{"formula": "HF₂⁻-mediated Ti–O bond scission in the TiO₂ model cluster Ti(OH)₃-OTi(OH)₃ in water", "case": "2 further explicit waters, etchant at 1 mol/L, a path on which the metal first binds the new group", "xc": "PBE0-D3(BJ)/SMD//B3LYP-D4", "remark": "this method missed its lab check; includes the metal's uptake of water; the metal may hold too few waters; forms with a further bridge, which can be much lower, were left out", "Gibbs energy of the product complex relative to the separated reactants (25 °C) [kJ/mol]": -10.7}
{"formula": "neutral Si–O bond hydrolysis in Si(OSiH₃)(OH)₂–OH (SiO₂ cluster model) in water", "case": "3 further explicit waters, in pure water, associative path", "xc": "ωB97M-V/C-PCM//B3LYP-D4", "remark": "this method missed its lab check", "Gibbs energy of the product complex relative to the separated reactants (25 °C) [kJ/mol]": 8.2}
{"formula": "Si–O bond-breaking reaction of the SiO₂ model cluster Si(OSiH₃)₃-OH with HO₂⁻ (O–O bond retained) in water", "case": "3 further explicit waters, etchant at 1 mol/L, associative path", "xc": "PBE0-D3(BJ)/SMD//B3LYP-D4", "remark": "this method missed its lab check", "Gibbs energy of the product complex relative to the separated reactants (25 °C) [kJ/mol]": 18.0}
{"formula": "Si-N bond breaking by 2 HF (aqueous, Si3N4 cluster model Si(NHSiH₃)₂(NH₂)-NHSiH₃)", "case": "3 further explicit waters, etchant at 1 mol/L, its parts already together, associative path", "xc": "ωB97M-V/C-PCM//B3LYP-D4", "remark": "this method missed its lab check", "Gibbs energy of the product complex relative to the separated reactants (25 °C) [kJ/mol]": -86.2}